DFT results

With PBEsol on HSE06 geometries, we obtain for a P vacancy (VP) in zincblende InP [F-43m] (q = +2, S = 1/2, approximately C_3v symmetry) (remark: this charge is never the stable one) a net spin on all the In atoms of 0.69 electrons and a net spin on all the P atoms of 0.31 electrons. Calculations on the reaction [C6H6N]* + Mo(NMe2)4 → NMe2* + [C6H6N]Mo(NMe2)3 (Mo(NMe2)4 = tetrakis(dimethylamido)molybdenum) at a full inhibitor layer of aniline (bound by aniline → C6H6N* + ½ H2; 4.5 per nm²) on bare TiN(100) (1.78 nm² cell) with r²SCAN+rVV10 (remark: not checked against measurements; from a constrained structure, not a true saddle; its electronic state is in doubt) yield an activation barrier (from the adsorbed state) of 4.13 eV. Calculations on a N-on-O substitution (NO) in alpha-Al2O3 (charge +2, spin 1/2, about C1 symmetry, nucleus: N with 1 O at 1.44 Å and 3 Al at 1.96 to 2.11 Å, part of the defect and with the most spin) with HSE06 yield a net p spin on the atom (in its PAW sphere) of 0.511 electrons. Calculations on Al on the Ni site (AlNi) in Ni2Al3 [P-3m1] with r2SCAN yield a relaxation volume (180-site supercell) of 9.0 Å³ and a distance from the defect atom to the nearest Al atom of 2.51 Å. With transition-state theory on optB88-vdW//r²SCAN+rVV10 (no better than guessing on published processes), we obtain for the initial uptake of MoOCl4 after the inhibitor pyridine (100 Pa; a layer with a one-molecule gap in each cell wherever it stays) on adsorbate-free TiN(100) paired with non-crystalline Al2O3 bearing 7.2 OH per square nanometre (gas-phase precursor at a pressure of 10 Pa) (remark: r2SCAN+rVV10 missed its lab check on sticking probabilities; first steps on ideal surfaces, not a film's selectivity; one patch of a glass that a learned potential made; the slab has a lower form; this approach missed its lab check on selectivity; uptake on TiN(100) may be too high) a log10 of the uptake rate on TiN(100) over that on Al2O3 (250 °C) of 0.0 and a log10 of the uptake rate on TiN(100) over that on Al2O3 (400 °C) of 0.0. Calculations on Si3N4 [P63/m] (isostructural with β-Si3N4, uniaxial deformation normal to the (0001) plane, Poisson contraction not allowed) with PBEsol yield a true tensile stress (at 36% tensile strain) of 56.8 GPa. Calculations on gaseous Ge(O)H⁻ (singlet, anion of: hydridooxogermanium) with ωB97X-D3(BJ) yield a Hirshfeld charge on the Ge atom of -0.17 e, a Hirshfeld charge on the O atom of -0.62 e and a Hirshfeld charge on the H atom of -0.21 e. Calculations on butanal adsorbed on hydroxylated monoclinic ZrO2(-111) facet bearing 4.5 bridging OH groups per square nanometer (A = 1.33 nm² per cell) with r²SCAN+rVV10 (remark: includes a rearrangement of the surface) yield a change in the cell's dipole moment on adsorption (positive if its positive end points outward) of 0.33 e Å, a zero-point correction to the adsorption energy of 0.07 eV and a harmonic entropy of adsorption (250 °C, 1 bar) of -187 J/(mol K). With r²SCAN+rVV10, we obtain for H-WSTe on WSe2 (bilayer, AbA BaB, Te-W-S bottom to top) (stacking written from the bottom layer up, anion sites capitalized, lattice mismatch fully accommodated by strain) (remark: not checked against measurements) a calculated band gap of 0.8 eV. Calculations on randomly distributed W vacancies in WSi2 [I4/mmm] (10% of W sites, equivalent to 3.2 per 100 total lattice sites, no thermal vibrations, isotropic average) with PBEsol + Kubo-Greenwood (remark: not checked against measurements; over 15% unsure, as the sampled cells differ; the extrapolation to zero broadening is over 20% unsure; the cells have too few levels near the Fermi level for a sure extrapolation; the true value may be far higher, owing to localization; the host has few or slow carriers, so it may be off severalfold) yield a residual resistivity of 358 μΩ cm and a residual resistivity per defect concentration of 110 μΩ cm per % of sites. With r²SCAN+rVV10, we obtain for free-standing TiO2 in the rutile structure (P42/mnm, (110) slab, thickness = 4 cation layers) (2×1 supercell, 2 HCl adsorbed on each surface per 38 Å² cell) (remark: the same calculation in HSE06 missed its lab check; sensitive to the arrangement of H; the k-mesh can miss a band edge) an ionisation energy (from the bulk band edge, mean of both faces) of 7.47 eV. With PBEsol, we obtain for polar orthorhombic (Pca21) HfO2 with Al on 12.5% of the cation sites, Si on 6.25% of the cation sites and compensating vacancies on 3.12% of the O sites (stress-free, one quasi-random Hf26Al4Si2O62 cell) (remark: not checked against measurements) a lattice constant a of 5.230 Å, a lattice constant b of 4.979 Å and a lattice constant c of 5.007 Å. With ωB97M-V//ωB97X-D3(BJ) (ωB97X-V for some structures), we obtain for the gas-phase reaction MoOF4 + cyclo[NHSiH2NHSiH2] → Mo(cyclo[NSiH2NHSiH2])(OH)F4 (second reactant: a molecular model of a silazane ring of two Si; surface modeled: silicon nitride) (remark: not checked against measurements; a structure keeps a stray imaginary mode) a reaction enthalpy at 298 K of 38.5 kJ/mol, a Gibbs energy of reaction at 100 °C and 1 bar of 102.0 kJ/mol, a Gibbs energy of reaction at 200 °C and 1 bar of 119.6 kJ/mol, a Gibbs energy of reaction at 300 °C and 1 bar of 137.1 kJ/mol and a Gibbs energy of reaction at 400 °C and 1 bar of 154.4 kJ/mol. With harmonic transition-state theory on RPBE//rev-vdW-DF2, we obtain for the reaction Mo(PF2)2(PF3)2* → Mo(PF2)(PF3)2* + PF2* on Mo(110) (remark: an earlier saddle may be higher) a log10 of the forward rate constant in s⁻¹ (200 °C) of 6.5, a log10 of the forward rate constant in s⁻¹ (300 °C) of 7.6, a log10 of the forward rate constant in s⁻¹ (400 °C) of 8.3 and a log10 of the backward rate constant in s⁻¹ (300 °C, per site at unit coverages) of 7.9. With r²SCAN+rVV10, we obtain for layered hexagonal (held flat) Al0.75Sc0.25N with Ga on 16.7% of the cation sites (clamped to the wurtzite phase's (0001) plane at -3% biaxial strain, one quasi-random Al28Sc12Ga8N48 cell) (remark: the same calculation in HSE06 missed its lab check) a calculated band gap (counting any defect levels) of 2.7 eV. With PBEsol ΔSCF on r²SCAN+rVV10 geometries, we obtain for amorphous SiO2 with a surface OH density of 4.1 nm⁻² (remark: its lab check passed, but had no case like this; one small patch, and a learned potential made the glass; the surface is metastable, as it has a lower form) a core-level Si 2p3/2 binding energy (interior line, about 5 Å deep, from the vacuum level, calibrated to one measured line) of 108.59 eV and a core-level O 1s binding energy (interior line, about 5 Å deep, from the vacuum level, calibrated to one measured line) of 538.16 eV. With rev-vdW-DF2, we obtain for AlF3 on Al/Ni-terminated NiAl(110) a zero-point energy change on adsorption of 0.02 eV, a net Bader charge on the adsorbate of -0.40 e, a work function change on adsorption (one adsorbate per 0.94 nm²) of 0.64 eV and a highest harmonic wavenumber of the adsorbate of 834 cm-1. Calculations on Hf3Al3C5 [P63/mmc] (relaxed using the r2SCAN functional) with HSE06 + Boltzmann transport with a constant mean free path (remark: not checked against measurements) yield a transverse orbital magnetoresistance Δρ/ρ (averaged over three axes, with field times mean free path at 100 T nm) of 0.75 %, a transverse orbital magnetoresistance Δρ/ρ (averaged over three axes, with field times mean free path at 1000 T nm) of 45 %, a longitudinal orbital magnetoresistance Δρ/ρ (averaged over three axes, with field times mean free path at 100 T nm) of 0.014 % and a longitudinal orbital magnetoresistance Δρ/ρ (averaged over three axes, with field times mean free path at 1000 T nm) of 0.50 %. With RPBE//r²SCAN+rVV10, we obtain for the reaction O-H* + SnCl4 → O-SnCl3* + HCl (first ligand exchange) on hydroxylated β-Ga2O3(010) with 5.8 terminal and 5.8 bridging OH/nm² (A = 1.37 nm² per surface cell) (remark: r2SCAN+rVV10 missed its lab check on barriers; the saddle covers only part of the step) an activation barrier (from the adsorbed state) of 1.30 eV, a transition-state energy (relative to the separated reactants) of 1.11 eV, a reverse barrier (from the adsorbed products) of 0.17 eV and an overall barrier (largest rise from any state to a later one, desorption included) of 1.30 eV. With rev-vdW-DF2, we obtain for CH3 adsorbed on Rh(111) precovered with 3.0 CH2CHCH2 per nm² (1.01 nm² cell) a net Bader charge on the adsorbate of -0.18 e, a work function change on adsorption of 0.09 eV and a highest harmonic wavenumber of the adsorbate of 2996 cm-1. With r²SCAN with semicore states, we obtain for an In atom (bonded to 4 O at 2.04 to 2.19 Å) in amorphous oxide with a metal composition of In:Ga:Zn = 3:1:2 (pristine structure from quench run 5) (remark: such values missed their lab check, which had only other elements; a learned potential made the glass) a quadrupole coupling C_Q of ¹¹⁵In of 318 MHz. Calculations on the gas-phase dissociative ionization e⁻ + NbF2Cl → NbFCl + F⁺ + 2 e⁻ with r²SCAN-D4//ωB97X-D3(BJ) (remark: not checked against measurements) yield a thermochemical threshold energy at 0 K of 23.44 eV. With r2SCAN, we obtain for an In atom (bonded to 6 O; 3.58 Å from the defect) at an O vacancy (charge 0; the missing O was bonded to 3 In and 1 Ga; nearest metals In at 1.7 Å, In at 2.2 Å, Ga at 2.2 Å, In at 2.3 Å and Ga at 3.5 Å) in amorphous InGaZnO4 (remark: not checked against measurements; a learned potential made the glass; it may ionize in a larger cell; with the core hole its sign may differ) an initial-state In 1s binding-energy shift (relative to its element's mean in the defect-free film) of -0.04 eV and an initial-state In 1s binding-energy shift (relative to the same atom without the defect) of 0.14 eV. With r²SCAN+rVV10, we obtain for tetragonal P42/nmc Hf0.5Zr0.5O2 co-doped with Ga on 6.25% of cation sites and F on 3.12% of anion sites (stress-free, Hf15Zr15Ga2O62F2 SQS supercell, one configuration) (remark: the tetragonal cell is distorted, and is tetragonal only on average) an effective coordination number of Ga of 4.4, a mean bond length of Ga of 1.895 Å, an effective coordination number of Hf of 6.4, a mean bond length of Hf of 2.123 Å, an effective coordination number of Zr of 6.6 and a mean bond length of Zr of 2.144 Å. With ωB97M-V/SMD//B3LYP-D4 with no outer waters, we obtain for aqueous [Cu(C4H4O6)(H2O)2]⁻ (roughly seesaw, singlet, ligand bound by 2 alcohol OH, protonated at coordinated alcohol O ×2; ligand, in any protonation state: L-tartrate) a HOMO energy of -8.481 eV, a LUMO energy (may be a diffuse state) of 0.658 eV, a continuum solvation energy of -326.7 kJ/mol and a dipole moment (about the center of mass) of 15.29 D. With r²SCAN on HSE06 geometries, we obtain for Zn on Si's site in 4H-SiC [P63mc] (4H polytype, charge +1, spin 3/2, on the hexagonal site of Si, about C3v symmetry, nucleus: C with 4 Si at 1.88 to 1.89 Å, 2.95 Å from the atom with the most spin, mean of 6 alike) a net spin on the atom (in its Voronoi cell) of 0.064 electrons. Calculations on the reaction Mo(NtBu)2(NMe2)2 → Mo(NtBu)(NMe2)2* + NtBu* (Mo(NtBu)2(NMe2)2 = bis(tert-butylimido)bis(dimethylamido)molybdenum) at a full inhibitor layer of trimethoxy(propyl)silane (bound by Si(nPr)(OMe)3 → SiC5H13O2* + CH2O* + ½ H2; 2.0 per nm²) on bare tungsten(110) (A = 1.48 nm², P = 10 Pa) with transition-state theory on optB88-vdW//r²SCAN+rVV10 (remark: not checked against measurements; from a constrained structure, not a true saddle; its electronic state is in doubt; the final products' energy is unknown; with estimated vibrations) yield a log10 of the net rate per site in s⁻¹, ignoring competing reactions (150 °C) of -92.4, a log10 of the net rate per site in s⁻¹, ignoring competing reactions (250 °C) of -76.0 and a log10 of the net rate per site in s⁻¹, ignoring competing reactions (350 °C) of -64.9. Calculations on a Ta-on-Hf substitution (TaHf) in HfN [Fm-3m] (rich limits from the elemental reference phases or the onset of spontaneous vacancy formation, neglecting secondary compound phases) with optB86b-vdW on r²SCAN geometries (remark: not checked against measurements) yield a solution energy (Hf-rich, Ta from bulk Ta) of 1.31 eV and a solution energy (N-rich, Ta from bulk Ta) of -0.35 eV. Calculations on the fourth transition state in the aqueous cleavage of the Si-O bond of Si(OSiH3)(OH)2-OSiH3 (a cluster model of SiO2) by NH3 (3 further explicit waters, etchant at 1 mol/L, associative path; at this point: Si-O breaks) with ωB97M-V/SMD//B3LYP-D4 yield a Si-O Wiberg bond order (bond to the leaving group) of 0.23, an intrinsic atomic orbital charge on the central Si of 1.81 e and an intrinsic atomic orbital charge on the leaving O of -0.85 e. With harmonic transition-state theory on r²SCAN+rVV10//rev-vdW-DF2, we obtain for C2H5* → CH3CH* + H* on the Al-terminated Al3Ti(110) surface (remark: the same calculation in rev-vdW-DF2 missed its lab check on barriers) a log10 of the forward rate constant in s⁻¹ (200 °C) of 3.2, a log10 of the forward rate constant in s⁻¹ (300 °C) of 4.7, a log10 of the forward rate constant in s⁻¹ (400 °C) of 5.9 and a log10 of the backward rate constant in s⁻¹ (300 °C, per site at unit coverages) of 6.4. Calculations on an interstitial Ca atom in organosilicate glass (SiCOH) with a single methyl group per Si (charge state +1, averaged over the lowest-energy site in each cell) with r2SCAN (remark: the glass is a bond-switching model) yield a Bader charge of Ca of 1.28 e and a net spin moment of 1 μB. With PBE0-D3(BJ), we obtain for gaseous Si(CH2tBu)F3 a dipole moment of 2.75 D, a HOMO energy of -9.14 eV, a calculated HOMO-LUMO gap of 8.77 eV, a zero-point energy of 419.0 kJ/mol, a standard entropy at 298 K of 430 J/(mol K) and a harmonic wavenumber of the strongest infrared band of 954 cm-1.